First-principles data

barium orthogermanate (Ba<sub>2</sub>GeO<sub>4</sub>) in I4/mmm, No. 139 (uniaxially strained by +1% along [001]) was studied in rigid-ion Morse (force field) (remark: without LO-TO splitting), where its highest optical phonon frequency at Γ equals 674 cm^-1.

the Sc-Co-Hf compound ScCo<sub>2</sub>Hf in Fm-3m, No. 225 was studied in PET-OMat-S (machine-learned potential) (remark: without LO-TO splitting), where its highest optical phonon frequency at Γ equals 247 cm^-1.

Within r²SCAN, Cs<sub>2</sub>KCdF<sub>6</sub> (cesium potassium cadmium fluoride) in C2/m, No. 12 (remark: doubtful; without LO-TO splitting) is found to have a highest optical phonon frequency at Γ of 424 cm^-1.

Within rVV10, CaClI in C2/m, No. 12 (uniaxially strained by -1.5% along [001]) (remark: without LO-TO splitting) is found to have a highest optical phonon frequency at Γ of 240 cm^-1.

AuAlS2 in P2/c (+2.25% uniaxial strain along [001], other dimensions held) was studied in PET-OMat-S+D3(BJ) (machine-learned potential) (remark: without LO-TO splitting), where its highest optical phonon frequency at Γ equals 431 cm^-1.

the V-Pd compound VPd<sub>2</sub> in Immm, No. 71 (-2.4% strain along [001], no Poisson relaxation) was studied in r²SCAN (remark: without LO-TO splitting), where its highest optical phonon frequency at Γ equals 240 cm^-1.

TaNb2Ru in F-43m was studied in PET-OMat-S (machine-learned potential) (remark: without LO-TO splitting), where its highest optical phonon frequency at Γ equals 230 cm^-1.

Within HSE12, digallium pentatelluride (Ga<sub>2</sub>Te<sub>5</sub>) in I4/m, No. 87 (uniaxially strained by +1.5% along [100]) (remark: without LO-TO splitting) is found to have a highest optical phonon frequency at Γ of 240 cm^-1.

Within r²SCAN, Al<sub>3</sub>As<sub>5</sub>BGa in R3m, No. 160 (biaxial ε<sub>∥</sub> = -1.5%, (0001) plane) (remark: without LO-TO splitting) is found to have a highest optical phonon frequency at Γ of 643 cm^-1.

Ba3SrNb2O9 in P-3m1 (-4.5% biaxial strain in the (10-10) plane, other dimensions held) was studied in SevenNet-0 (machine-learned potential) (remark: without LO-TO splitting), where its highest optical phonon frequency at Γ equals 859 cm^-1.

LuAlO3 in P21/m was studied in MACE-MPA-0 (machine-learned potential) (remark: without LO-TO splitting), where its highest optical phonon frequency at Γ equals 754 cm^-1.

Al<sub>3</sub>AsPSb in P3m1, No. 156 was studied in r²SCAN (remark: without LO-TO splitting), where its highest optical phonon frequency at Γ equals 433 cm^-1.

Within r²SCAN, ordered Mg<sub>0.4</sub>Zn<sub>0.6</sub> in R-3m, No. 166 (remark: without LO-TO splitting) is found to have a highest optical phonon frequency at Γ of 248 cm^-1.

the Zn-Ta-Pt compound ZnTaPt<sub>2</sub> in Pmm2, No. 25 was studied in GGA-PBEsol (remark: without LO-TO splitting), where its highest optical phonon frequency at Γ equals 192 cm^-1.

Within HSE06+D3, In2TeS4 in C2/m (-0.75% biaxial strain in the (001) plane) (remark: without LO-TO splitting) is found to have a highest optical phonon frequency at Γ of 361 cm^-1.

Within rVV10, LaPtI (lanthanum platinum iodide) in P-3m1, No. 164 (biaxial ε<sub>∥</sub> = +0.75%, (0001) plane) (remark: without LO-TO splitting) is found to have a highest optical phonon frequency at Γ of 159 cm^-1.

Within GGA-PBEsol, CsKOsO<sub>4</sub> (cesium potassium osmium oxide) in I-4, No. 82 (remark: without LO-TO splitting) is found to have a highest optical phonon frequency at Γ of 884 cm^-1.

Within PET-MAD-S 1.6 (machine-learned potential), the Ti-V-Cu compound Ti<sub>2</sub>VCu in P4<sub>2</sub>/mmc, No. 131 (remark: without LO-TO splitting) is found to have a highest optical phonon frequency at Γ of 305 cm^-1.

KNaMg2Bi2 in P4mm was studied in PET-MAD-S 1.6 (machine-learned potential) (remark: without LO-TO splitting), where its highest optical phonon frequency at Γ equals 255 cm^-1.

Within HSE, InAl3P3Sb in Pmm2 (-1.5% biaxial strain in the (001) plane) (remark: without LO-TO splitting) is found to have a highest optical phonon frequency at Γ of 445 cm^-1.

Within HSE06+D3, AsClTe in P3m1, No. 156 (remark: without LO-TO splitting) is found to have a highest optical phonon frequency at Γ of 256 cm^-1.

Within PET-OMat-S (machine-learned potential), the Ba-Au-Pb compound BaAuPb<sub>3</sub> in I4mm, No. 107 (fixed BaAuIn<sub>3</sub> cell) (remark: without LO-TO splitting) is found to have a highest optical phonon frequency at Γ of 150 cm^-1.

In3AlS6 in R3 was studied in GGA-PBEsol (remark: without LO-TO splitting), where its highest optical phonon frequency at Γ equals 353 cm^-1.

Within MEAM (force field), L12 PtNi3 in Pm-3m (+2% biaxial strain in the (110) plane, other dimensions held) (remark: without LO-TO splitting) is found to have a highest optical phonon frequency at Γ of 256 cm^-1.

AlAs<sub>4</sub>Bi<sub>2</sub>Ga<sub>5</sub> in P3m1, No. 156 was studied in PET-OMAD-S (machine-learned potential) (remark: without LO-TO splitting), where its highest optical phonon frequency at Γ equals 320 cm^-1.

ordered GaAs<sub>0.8</sub>Sb<sub>0.2</sub> in R3m, No. 160 (pressurized to 1.5 GPa) was studied in GGA-PBEsol (remark: without LO-TO splitting), where its highest optical phonon frequency at Γ equals 270 cm^-1.

the Ru-Ni-Sn compound RuNiSn<sub>4</sub> in R-3m, No. 166 was studied in PET-OMat-S (machine-learned potential) (remark: without LO-TO splitting), where its highest optical phonon frequency at Γ equals 169 cm^-1.

Within PET-OMat-S (machine-learned potential), InGa2Sb3 in Imm2 (remark: without LO-TO splitting) is found to have a highest optical phonon frequency at Γ of 201 cm^-1.

Within BLYP+D3, Hg<sub>3</sub>Mg<sub>2</sub>S<sub>4</sub>Te in R3m, No. 160 (remark: without LO-TO splitting) is found to have a highest optical phonon frequency at Γ of 381 cm^-1.

Mg<sub>2</sub>CdZn<sub>3</sub>Te<sub>6</sub> (magnesium cadmium zinc telluride) in P3m1, No. 156 was studied in r2SCAN+D4 (remark: without LO-TO splitting), where its highest optical phonon frequency at Γ equals 293 cm^-1.

Nb4W3Al in Pmmm was studied in GGA-PBEsol (remark: without LO-TO splitting), where its highest optical phonon frequency at Γ equals 347 cm^-1.

Within SevenNet-0 (machine-learned potential), Mg<sub>2</sub>S<sub>4</sub>TeZn<sub>3</sub> in R3m, No. 160 (biaxial ε<sub>∥</sub> = -1.5%, (0001) plane) (remark: without LO-TO splitting) is found to have a highest optical phonon frequency at Γ of 378 cm^-1.